* TiSi2 (titanium disilicide) (Fddd), suspended (010)-oriented film, 1.24 nm in thickness,, 18-atomic-layer slab, a shortest and c longest, Si termination on both sides, each cut 0.72 Å above the next Ti plane, ordered O overlayer adsorbed on the top side at a coverage of 4.9 atoms nm⁻²: PBEsol on rescaled r2SCAN geometries electronic density of states D(EF) per atom of the conducting material 0.413 states/(eV atom)
* 2H-MoSe2 (P63/mmc) with Cl on 1.56% of the Se sites (5.0×10²⁰ cm⁻³), bulk layered crystal, periodic array of neutral dopants, at the undoped r2SCAN+rVV10 lattice, site symmetry 3m, no spin-orbit coupling: r2SCAN on r2SCAN+rVV10 geometries (remark: not checked against measurements) theoretical undoped host band gap 0.998 eV
* x = 1.5 composition of a-SiOₓ modeled by Si44O66, one NH3 molecule, at one cell's bottleneck, in a ring of 8 Si and 7 O atoms, centred 1.72 Å from the nearest atom of the undisturbed glass, closest contact H to O 1.90 Å, at the transition state: r2SCAN+rVV10 (remark: the glass is a bond-switching model; for the intact gas, which may also react with the glass) highest harmonic frequency from the guest-only partial Hessian 3520 cm-1, 2nd highest harmonic frequency from the guest-only partial Hessian 3470 cm-1, rigid-host harmonic frequency ω of guest mode 3 (in descending order of frequency) 3390 cm-1, 4th highest guest harmonic frequency in the frozen-host approximation 1630 cm-1, 5th highest guest harmonic frequency in the frozen-host approximation 1600 cm-1, 6th highest guest harmonic frequency in the frozen-host approximation 1330 cm-1
* the reaction CH3OH* → CH2OH* + H* on Mo(321) precovered with 2.7 CH2CHCH2 per nm², 1.11 nm² cell: RPBE//rev-vdW-DF2 (remark: the layer rearranges into a higher form than its reference, and a lower one may exist; any barrier to entering the layer is left out) TS energy vs. gas-phase reactant 1.13 eV
* PtAl2 (platinum dialuminide) (Fm-3m), Fe diffusion via vacancies, occupying the Al lattice site, associated with a missing Al atom: PBEsol on r2SCAN geometries (remark: not checked against measurements; activation energies built on it missed their lab check) migration energy for three-dimensional diffusion 0.92 eV, E_saddle,max (solute hops) − E_min (solute–vacancy pair) 0.92 eV
* Ti-doped m-Hf0.25Zr0.75O2 (P21/c), 3.12 cat% Ti, zero external stress, random alloy modelled by one Zr24Hf7TiO64 SQS: r2SCAN+rVV10 (remark: not checked against measurements) Hill bulk modulus, BH 172 GPa, isotropic aggregate shear modulus, (GV + GR)/2 94 GPa
* zinc-blende gallium arsenide, Pt interstitial defect (Pt_{i}): DD-RSH-CAM (remark: a lower state may be missing; unreliable, as a larger cell changes the relaxation energy greatly; this method missed its lab check on levels) Franck-Condon shift dFC for capture of an electron by a center of charge +1 0.17 eV
* Al (aluminum) (Fm-3m), In_Al at the 60° 1/2⟨110⟩ dislocation, dislocation with b = 1/2⟨110⟩ lying along ⟨110⟩ in the (111) slip plane, defect–image distance 8.5 Å along the line: DFT-PBEsol (remark: the same calculation in r2SCAN missed its lab check) defect–dislocation binding energy, positive for attraction 0.35 eV
* 4H-silicon carbide (P6_3mc), defect pair of a substitutional B impurity at the C site and a substitutional S impurity at the C site (B_{C}–S_{C}), 4H polytype, charge 0, spin 1/2, on the hexagonal site of C and the quasi-cubic site of C, about C1 symmetry, nucleus: C with 4 Si at 1.84 to 1.89 Å, 1.84 Å from the atom with the most spin: PBEsol on HSE06 geometries (remark: probably depends on the cell's size) isotropic HFCC for ¹³C 33.1 MHz, ¹³C anisotropic hyperfine parameter b (A∥ = a + 2b) 0.66 MHz, Voronoi spin population of the atom 0.025 electrons
* orthorhombic PZO, substitutional Br impurity at the O site (Br_{O}), 4f site, 2-fold Zr coordination, mean distance 2.05 Å: DFT-HSE06 (remark: a lower state may be missing; this method missed its lab check) highest stable charge state 1 e, minimum stable charge q_min -1 e
* wurtzite aluminum nitride (P6_3mc), defect pair of a substitutional Zn impurity at the Al site and a vacancy on the Al sublattice (Zn_{Al}–V_{Al}), total magnetic moment 2 μB for q = -2 and 1 μB for q = -3, metastable configuration at q = -3: DFT-HSE06 (remark: the pair isn't bound at some charges; such values missed their lab check) structural relaxation energy of the q = -2 state from the atomic positions of the q = -3 state 0.69 eV, S (q = -2, from the q = -3 geometry) 10, effective phonon frequency ħΩ for charge state -2 in the -2/-3 configuration coordinate diagram 59 meV, structural relaxation energy of the q = -3 state from the atomic positions of the q = -2 state 0.78 eV, S (q = -3, from the q = -2 geometry) 11, effective phonon frequency ħΩ for charge state -3 in the -2/-3 configuration coordinate diagram 65 meV
* breakdown of SiF2CH3 already adsorbed on Co/Si-terminated CoSi2(110) into CH3* and SiF2*: harmonic transition-state theory on RPBE//rev-vdW-DF2 log10 k_fwd (s⁻¹) at 200 °C 1.9, log10 k_fwd (s⁻¹) at 300 °C 3.6, log10 k_fwd (s⁻¹) at 400 °C 4.9, common logarithm of the rate constant of the back reaction in s⁻¹ per site, at 300 °C and unit coverages 6.9
* polar orthorhombic (Pca21) Hf0.5Zr0.5O2 with Sc on 6.25% of the cation sites and W on 3.12% of the cation sites, stress-free, one quasi-random Zr15Hf14Sc2WO64 cell, uniform polarization reversal through the tetragonal structure: r2SCAN+rVV10 (remark: this method missed its lab check; real films switch at far lower fields) intrinsic coercive field from the maximum slope of the switching path, forward 15.7 MV/cm, intrinsic switching field from the maximum slope of the energy path, backward 11.8 MV/cm
* Ga-Zn-O in the amorphous phase (Ga:Zn at. ratio 1:2), Zn atom (neighbours O at 1.94, 2.03, 2.04 and 2.47 Å; H at 1.60 Å; nearest metal Zn at 2.92 Å; 1.6 Å from the defect) at interstitial H (charge -1; as H on metal; nearest metals Zn at 1.6 Å, Zn at 2.0 Å, Zn at 2.4 Å, Ga at 2.5 Å and Ga at 2.9 Å): HSE06 on r2SCAN geometries (remark: such values missed their lab check; a learned potential made the glass; usually not the lowest form at this charge; includes a lasting rearrangement of the glass) ⁶⁷Zn quadrupolar coupling constant C_Q 24.8 MHz, quadrupolar asymmetry 0.78
* o-HfO2 (Pca2_1) anion-doped with S on 6.25% of the anion sublattice, no external stress, supercell composition Hf32O60S4: r2SCAN+rVV10 ρ 10.337 g/cm³, effective polar vibrational mode frequency 281 cm-1
* reactant adduct in the vapor-phase protolysis step ZrCl4 + PH3 → Zr(PH2)Cl3 + HCl, 2S+1 = 1: ωB97X-D3(BJ) hydrogen–chlorine distance for the bond that the reaction forms 3.63 Å, H–Cl Mayer BO (bond made in the reaction) 0.00
* isolated Co adatom on Ru(0001) with 25% Mg in the top layer: r2SCAN+rVV10 (remark: this method missed its lab check on metal adatoms; the slab's magnetism may be an artefact; the added element's arrangement is assumed) adsorption energy relative to the free atom (negative = bound) -4.312 eV
* a shorted capacitor of wurtzite Ga0.67Sc0.33N (0001) between Al-ended NiAl(001) electrodes, 8 cation planes thick, ordered alloy with zigzag chains of the rarer cation, CsCl-type NiAl strained to fit the film, abrupt single-domain model, planes counted from the interface that the polarization points away from: r2SCAN+rVV10 (remark: not checked against measurements) DOS at the Fermi level in cation layer 1 0.024 per eV per cation, DOS at the Fermi level in cation layer 2 0.0023 per eV per cation, DOS at the Fermi level in cation layer 3 0.00055 per eV per cation, DOS at the Fermi level in cation layer 4 0.00014 per eV per cation, DOS at the Fermi level in cation layer 5 0.00017 per eV per cation, DOS at the Fermi level in cation layer 6 0.0011 per eV per cation
* SiH2I2* → SiH2I* + I* on Cl-precovered, Si-terminated tetragonal WSi2(112) (8.0 Cl/nm²), supercell area of 1.24 nm²: harmonic transition-state theory on RPBE//rev-vdW-DF2 (remark: the surface itself rearranges; the layer rearranges into a lower form than its reference; the layer has a lower arrangement that the search missed; counts from the reactant's rearranged layer; the top may be too high, as its layer is in a higher form than the reactant's; may include a further rebuilding of the surface; no saddle, and the path may rise further; the reactant is unbound in this method, so this means little) log10 k_fwd (s⁻¹) at 200 °C -28.1, log10 k_fwd (s⁻¹) at 300 °C -21.1, log10 k_fwd (s⁻¹) at 400 °C -16.1
* Ge(110) with a monolayer of H (one on each outermost Ge atom), etch step (*Ge)(*GeH)2Ge(OH) + H2O(g) + NH3(g) → (*GeH)2Ge(OH)2 + *GeH + NH3(g) (H2O breaking the Ge-Ge back bond, with NH3 as the proton's relay), cell area 1.36 nm²: RPBE//r2SCAN+rVV10 (remark: r2SCAN+rVV10 missed its lab check on barriers; a higher saddle may lie on the way; the saddle covers only a later part of the step) forward barrier from the adsorbed state 2.09 eV, transition-state energy minus the sum of the isolated reactant energies 1.75 eV
* the reaction CHCN* → CH* + CN* on Hf/N-terminated HfN(100): optB88-vdW//rev-vdW-DF2 (remark: not checked against measurements) ΔE of reaction with adsorbates at infinite separation 1.33 eV
* a single Zn adatom on bare ZrN(100): r2SCAN+rVV10 (remark: the program warned about an electronic state) d(ad–N), shortest, most stable site 2.16 Å, vertical adatom height in the most favourable adsorption site, referenced to the clean surface's outermost atom 2.02 Å, atoms-in-molecules (AIM) charge at the lowest-energy site -0.37 e, unsigned Hirshfeld spin moment of the adatom in its ground-state adsorption site 0.00 μB
* Ta substituting for Ni at the coincidence interface of NiAl(110) with bcc Ta(110), substitution at the most open Ni site, coverage one solute per 0.70 nm², 2:3 surface-cell coincidence, twist 0°, Ta strained 0.1%/0.1%: DFT-r2SCAN (remark: not checked against measurements; an idealized interface, with no sites tried inside the Ta) segregation energy relative to a substitutional site in bulk NiAl (negative = favorable segregation) -1.21 eV
* ZnSnO3 glass, one H2O molecule, at one cell's bottleneck, in a ring of 3 Sn, 2 Zn and 5 O atoms, centred 1.67 Å from the nearest atom of the undisturbed glass, closest contact H to O 1.27 Å: r2SCAN on r2SCAN+rVV10 geometries (remark: not checked against measurements; a learned potential made the glass; bonds of the glass change; for the intact gas, which may also react with the glass; the energy may include a settling of the glass; a lower site may be missing) diffusion barrier (highest point on the lowest-barrier path through the glass, relative to the lowest-energy site) 3.10 eV
* gas-phase dissociative ionization e⁻ + SiMe3(hfac) → SiMe2(hfac)⁺ + CH3 + 2 e⁻, hfac: hexafluoroacetylacetonato: B2GP-PLYP-D3(BJ)//ωB97X-D3(BJ) (remark: not checked against measurements) thermochemical reaction threshold ΔE(0 K) 8.53 eV
* amorphous In-Zn oxide (In:Zn = 2:1), Zn atom (neighbours O at 1.89, 2.06 and 2.08 Å; H at 1.74 Å; nearest metal Zn at 2.94 Å; 1.74 Å from the defect) at an O vacancy holding two H (charge +2; as one H on metal and a hydroxyl; the missing O was bonded to 1 In and 2 Zn; nearest metals Zn at 1.7 Å, In at 2.1 Å, Zn at 2.5 Å, In at 3.4 Å and In at 3.5 Å): DFT-r2SCAN (remark: not checked against measurements; a learned potential made the glass; without the cell's charged background, about 0.2 eV higher per unit of positive charge; with the core hole its sign may differ) Zn 1s binding energy shift in the initial-state approximation, relative to the Zn mean in the pristine film 1.12 eV, initial-state Zn 1s core-level binding energy shift relative to the same atom in the defect-free structure 0.87 eV
* corundum (aluminum oxide), defect pair of a substitutional Hf impurity at the Al site and a substitutional La impurity at the Al site (Hf_{Al}–La_{Al}), charge 0, spin 1/2, about C3 symmetry, nucleus: O with 3 Al at 1.84 to 1.98 Å and 1 Hf at 2.06 Å, 2.06 Å from the atom with the most spin, mean of 3 alike: DFT-HSE06 ¹⁷O A_iso 1.13 MHz, ¹⁷O anisotropic HFCC A_aniso (A∥ = A_iso + 2A_aniso) -2.54 MHz, ¹⁷O quadrupole coupling constant 2.58 MHz, η_EFG 0.86, Voronoi spin population of the atom 0.032 electrons, atomic p spin population ρp (PAW sphere) 0.006 electrons
* reaction SiH3CH3* → CH3* + SiH3* on Ni/Si-terminated NiSi(111) precovered with 6.9 Cl per nm², supercell area of 1.16 nm²: harmonic transition-state theory on rev-vdW-DF2 (remark: this method missed its lab check on clean surfaces' barriers; the barrier may be too high, as the path starts above the reactants' lowest state; the saddle has no imaginary mode on a rigid slab; the layer rearranges into a higher form than its reference, and a lower one may exist) log10 k_fwd (s⁻¹) at 200 °C -9.7, log10 k_fwd (s⁻¹) at 300 °C -6.1, log10 k_fwd (s⁻¹) at 400 °C -3.5, log10(reaction probability per collision from the gas) at 300 °C, site blocking by the layer ignored -19.2
* sixth transition state in the aqueous cleavage of the Si-N bond of SiF3-NHSi(OH)3 (a cluster model of silicon nitride) by water (helped by H3PO4), 3 further explicit waters, etchant at 1 mol/L, associative path; at this point: Si-O breaks: ωB97M-V/SMD//B3LYP-D4 Wiberg bond order between the central Si and the leaving N 0.45, IAO charge on the central Si atom 2.00 e, charge of the departing N atom in the intrinsic atomic orbital basis -0.97 e
* the reaction AlCl3* → AlCl2* + Cl* on Al-terminated RuAl(100) precovered with 1.9 chd per nm², 1.61 nm² cell, chd: 1,3-cyclohexadiene: RPBE//rev-vdW-DF2 (remark: the saddle has no imaginary mode on a rigid slab; the clean surface's cell may differ in width; the clean surface's value is doubtful) change in transition-state energy from the clean surface, with both energies relative to the gas 0.33 eV
* ClF3 adsorbed on α-cristobalite SiO2(101) with 4.9 F per nm², coverage 0.61 per nm², intact: r2SCAN+rVV10 surface distortion energy 0.02 eV, energy cost of distorting the adsorbate from its free geometry to its adsorbed geometry 0.01 eV, interaction energy between the distorted adsorbate and distorted surface -0.39 eV, nonlocal vdW term of the adsorption energy -0.18 eV, ΔZPE_ads 0.02 eV, maximum harmonic frequency of the adsorbate 745 cm-1
* 6-fold site of α-AlF3(01-12), ligand transfer F* + SiHCl(CH3)2 → Cl* + SiHF(CH3)2, which hands Cl to a top Al atom (originally bonded to 6 F), 1.92 nm² supercell: ωB97M-V//r2SCAN+rVV10 (remark: not checked against measurements) lowest bound-state energy found, referenced to the separated reactants -1.72 eV, reaction energy from the most stable bound state found to the separated products 1.65 eV